Calculated properties

The reaction [C4H9S]* + HfCl4 → Cl* + [C4H9S]HfCl3 at a full inhibitor layer of butanethiol (bound by BuSH + NH2* → C4H9S* + NH3; 3.4 per nm²) on Si(100)-(2×1) surface with one NH2 and one H per dimer and all NH2 groups aligned on one side of the row (1.18 nm² cell, gas at 10 Pa) was studied in transition-state theory on optB88-vdW//r²SCAN+rVV10 (remark: not checked against measurements; an unconfirmed saddle; the separated products may be too high; with estimated vibrations), where its log10 of the net rate per site in s⁻¹, ignoring competing reactions (150 °C) equals -4.5, its log10 of the net rate per site in s⁻¹, ignoring competing reactions (250 °C) equals -3.5 and its log10 of the net rate per site in s⁻¹, ignoring competing reactions (350 °C) equals -2.9. Within optB88-vdW//r²SCAN+rVV10, the reaction MoF6 → MoF6* (between the inhibitors) at a full inhibitor layer of ethanol (bound by EtOH → C2H5O* + ½ H2; 6.7 per nm²) on clean W(110) (1.48 nm² cell) (remark: not checked against measurements; the adsorbed precursor is ionized, so this holds only at about one per cell; the top may be a constrained point on the way into the layer) is found to have an activation barrier (from the adsorbed state) of 0.83 eV. Within transition-state theory on optB88-vdW//r²SCAN+rVV10, the reaction Ru(EtCp)2 → Ru(EtCp)* + EtCp* (Ru(EtCp)2 = bis(ethylcyclopentadienyl)ruthenium) on disordered RuO2 layer on Ru(0001), with 3.8 OH per nm² (a model of ruthenium's native oxide) (1.57 nm² cell, gas at 10 Pa) (remark: r2SCAN+rVV10 missed its lab check on sticking probabilities; a lower path may exist; its electronic state is in doubt; one patch of a glass that a learned potential made; the product can fall back, so it assumes a further step that takes 1 s; the saddle covers only part of the step; with estimated vibrations) is found to have a log10 of the net rate per site in s⁻¹, ignoring competing reactions (150 °C) of -20.1, a log10 of the net rate per site in s⁻¹, ignoring competing reactions (250 °C) of -18.3, a log10 of the net rate per site in s⁻¹, ignoring competing reactions (350 °C) of -17.8 and a log10 of the net rate per site in s⁻¹, ignoring competing reactions (450 °C) of -17.4. The reaction Ru(EtCp)2 → C14H17Ru* + H* (by C-H scission, and then H2O leaves to the gas; Ru(EtCp)2 = bis(ethylcyclopentadienyl)ruthenium) at a full inhibitor layer of 3-hexyne (bound by hexyne + H* → C6H11*; 2.8 per nm²), less one molecule per cell, on Cu2O(100) with 5.6 bridging OH per nm² (a model of copper's native oxide) (1.43 nm² cell, gas at 10 Pa) was studied in transition-state theory on r²SCAN+rVV10 (remark: not checked against measurements; with estimated vibrations), where its Arrhenius activation energy of the reaction from the adsorbed state (250 °C) equals 1.51 eV, its log10 of the prefactor of the reaction from the adsorbed state in s⁻¹ (250 °C) equals 13.5, its log10 of the rate constant of the reaction from the adsorbed state in s⁻¹ (250 °C) equals -1.1, its log10 of the reverse rate constant in s⁻¹ (250 °C) equals 11.8 and its log10 of the reaction probability per collision (250 °C) equals -9.9. Within r²SCAN+rVV10, the reaction Mo(CO)6 → Mo(CO)5* + CO* at a full inhibitor layer of pyridine (bound by pyridine → C5H4N* + ½ H2; 4.5 per nm²), less one molecule per cell, on clean TiN(100) surface (1.78 nm² cell) (remark: not checked against measurements) is found to have a transition-state energy (relative to the separated reactants) of 0.57 eV, a shift of the transition-state energy by the inhibitor (inhibited less uninhibited surface, each at its best site) of 1.65 eV and a reaction energy (from the separated reactants to the adsorbed products) of -0.28 eV. Within transition-state theory on HSE06-D3(BJ)//r²SCAN+rVV10, HfCl4 adsorbed on a full inhibitor layer of dichlorodimethylsilane (bound by SiMe2Cl2 + H* → SiC2H6Cl* + HCl; 3.3 per nm²) on amorphous HfO2 with 6.7×10¹⁴ OH/cm² (1.19 nm² cell) (remark: not checked against measurements; one patch of a glass that a learned potential made; with estimated vibrations) is found to have a Arrhenius activation energy of molecular desorption (250 °C) of 0.86 eV, a log10 of the rate constant of molecular desorption in s⁻¹ (150 °C) of 8.0, a log10 of the rate constant of molecular desorption in s⁻¹ (250 °C) of 9.9 and a log10 of the rate constant of molecular desorption in s⁻¹ (350 °C) of 11.2. Within rev-vdW-DF2//r²SCAN+rVV10, the reaction Ir(MeCp)(chd) → C12H14Ir* + H* (by C-H scission; Ir(MeCp)(chd) = (1,3-cyclohexadiene)(methylcyclopentadienyl)iridium) on bare Cu(111) (0.88 nm² cell) (remark: r2SCAN+rVV10 missed its lab check on barriers) is found to have an activation barrier (from the adsorbed state) of 1.15 eV and a transition-state energy (relative to the separated reactants) of 0.48 eV. The reaction [C4H9S]* + Ru(tmm)(CO)3 → [C4H9S]Ru(tmm)(CO)2* + CO (Ru(tmm)(CO)3 = tricarbonyl(trimethylenemethane)ruthenium) at a full inhibitor layer of butanethiol (bound by BuSH + OH* → C4H9S* + H2O; 5.8 per nm²) on hydroxylated hexagonal La2O3(0001), with 10.0 OH per nm² (1.20 nm² cell) was studied in r²SCAN+rVV10 (remark: not checked against measurements; from a constrained structure, not a true saddle; the slab has a lower form; the surface has many forms, and lower ones may exist), where its transition-state energy (relative to the separated reactants) equals 5.68 eV and its activation barrier (from the adsorbed state) equals 6.06 eV. The reaction Co(CO)2* + H2 → Co(CO)(H2)* + CO (with the co-reactant's H-H bond parted) on methylated amorphous SiO2 (a model of SiOCH), with 2.8 Si-CH3 and 1.4 OH per nm², carrying the product of O-H* + CoCp(CO)2 → O-Co(CO)2* + CpH (1.45 nm² cell) was studied in r²SCAN+rVV10 (remark: one patch of a glass that a learned potential made; the saddle covers only an earlier part of the step; the slab may have a lower form), where its Co-H distance at the transition state (a bond that the reaction forms) equals 1.42 Å, its Co-C distance at the transition state (a bond that the reaction breaks) equals 1.83 Å, its lower bound on the transition state's imaginary frequency equals 609 cm-1 and its zero-point correction to the transition-state energy (relative to the separated reactants) equals 0.10 eV. The reaction N-H* + Ni(dmap)2 → N-Ni(dmap)* + Hdmap (Ni(dmap)2 = bis(1-dimethylamino-2-propoxo)nickel) on amorphous Si3N4 with surface densities of 4.3 NH2 and 4.3 NH per nm² (2.33 nm² cell, gas at 10 Pa) was studied in transition-state theory on ωB97M-V//r²SCAN+rVV10 (remark: r2SCAN+rVV10 missed its lab check on sticking probabilities; a lower, reacted state exists; a structure isn't fully relaxed; its edge-sharing tetrahedra may be unusually reactive; its electronic state is in doubt; one patch of a glass that a learned potential made; the slab has a lower form), where its Arrhenius activation energy of the reaction from the adsorbed state (250 °C) equals 1.06 eV, its log10 of the rate constant of the reaction from the adsorbed state in s⁻¹ (250 °C) equals 3.4, its log10 of the reverse rate constant in s⁻¹ (250 °C) equals 13.0 and its log10 of the reaction probability per collision (250 °C) equals -4.4. Within transition-state theory on optB88-vdW//r²SCAN+rVV10, the reaction Hf(NEtMe)4 → Hf(NEtMe)3* + NEtMe* (Hf(NEtMe)4 = tetrakis(ethylmethylamido)hafnium) on Mo(110), with half a layer of O in threefold hollows (2×1) (1.12 nm² cell, gas at 10 Pa) (remark: r2SCAN+rVV10 missed its lab check on sticking probabilities; a lower path may exist; crowded by its periodic images) is found to have a log10 of the rate constant of the reaction from the adsorbed state in s⁻¹ (250 °C) of 10.0. Within transition-state theory on ωB97M-V//r²SCAN+rVV10, the reaction Mo(CO)6 → Mo(CO)5* + CO on dimerized Ge(100)-(2×1) surface saturated with one H atom per dimer atom (1.28 nm² cell, gas at 10 Pa) (remark: r2SCAN+rVV10 missed its lab check on sticking probabilities) is found to have a Arrhenius activation energy of the reaction from the adsorbed state (250 °C) of 1.29 eV, a log10 of the rate constant of the reaction from the adsorbed state in s⁻¹ (250 °C) of 1.2, a log10 of the reverse rate constant in s⁻¹ (250 °C) of 5.6 and a log10 of the reaction probability per collision (250 °C) of -11.3.